According to r²SCAN (VASP, relaxed), the a-Ti0.50Si0.50/Si interface (sample 12) with C in a cavity of the amorphous film (site 1, no adjacent atoms) has a ΔE_seg (bulk reference) of -0.719 eV, a Φ_Bn shift of -0.0585 eV and a dopant-induced volume change of 9.40 Å³.
At the PET-MAD (a learned potential) level, a Σ11(113) grain boundary in Rh with H in hole 1 shows a segregation energy normalized by the number of defects of -0.202 eV, a grain boundary excess energy of 0.158 J m⁻² and a grain boundary expansion of 0.249 angstrom.
At the r²SCAN (our DFT code) level, O* on the Tc monolayer of Tc/Re/Ru(0001) shows an E_ad of O at 1/4 ML coverage of -3.82 eV, an oxygen adsorption energy for the coverage step from 1/4 to 1/2 ML of -3.58 eV, a differential adsorption energy of oxygen on going from 1/2 to 1 monolayer of -3.13 eV, an adsorbate-induced work function change at 1/4 ML of 0.24 eV and a perpendicular O–substrate stretch at θ = 1/4 ML of 537 cm⁻¹.
At the LDA (SIESTA, unrelaxed, minimal basis) level, a Σ13(510) copper grain boundary shows a RA product of 0.05878 fΩ m².
At the r²SCAN level, Si-site B at the junction of amorphous Co0.50Si0.50 with Si (sample no. 4, layer 1, site no. 3, local environment: 3 Co, 2 Si) shows a dopant-induced volume change of -8.47 Å³, an energy remaining after the dopant is removed of -0.022 eV and an absolute residual volume change after dopant removal of 0.56 Å³.
According to PET-MAD (a learned potential), a jump of platinum along Si(IV)–O–Si(IV) unit 16 with a bond angle of 126° in the amorphous SiO2 network (model F) has a formation energy E_f relative to the atom in bulk crystalline Si of 4.46 eV and a final-state energy relative to the initial state of the hop of -0.793 eV.
At the the mean of r²SCAN and BEEF-vdW level, O* on strained Mo(110) (ε = -2%) shows an E_ad of O at 1/4 ML coverage of -4.22 eV, an oxygen adsorption energy for the coverage step from 1/4 to 1/2 ML of -3.86 eV, a differential adsorption energy of oxygen on going from 1/2 to 1 monolayer of -3.30 eV, an adsorbate-induced work function change at 1/4 ML of 0.05 eV and an energy to exchange the top two layers with adsorbed oxygen of 0.00 eV per atom.
At the r²SCAN (our DFT code) level, O* on the Mo(110)-supported W monolayer shows an E_ad of O at 1/4 ML coverage of -4.29 eV, an adsorbate-induced work function change at 1/4 ML of 0.01 eV and a perpendicular O–substrate stretch at θ = 1/4 ML of 518 cm⁻¹.